First-principles data

Within DFT (r2SCAN), Sr₄MgFe₂O₆S₂ (space group P4̄m2, #115) is found to have a principal component of the electric field gradient at the magnesium site of -0.44 ×10²¹ V/m², an EFG asymmetry (Mg) of 0.00, a Mg quadrupolar coupling magnitude of 2.14 MHz, a highest-frequency Mg NQR line of 0.642 MHz, a principal component of the electric field gradient at the iron site of 3.64 ×10²¹ V/m² and an EFG asymmetry (Fe) of 0.08.
MgCd₂NpO₆ (space group P2₁/c, #14) was studied in r²SCAN+U, where its principal component of the electric field gradient at the magnesium site equals 0.37 ×10²¹ V/m², its EFG asymmetry (Mg) equals 0.59, its Mg quadrupolar coupling magnitude equals 1.76 MHz, its highest-frequency Mg NQR line equals 0.498 MHz, its principal component of the electric field gradient at the cadmium site equals -6.85 ×10²¹ V/m² and its EFG asymmetry (Cd) equals 0.29.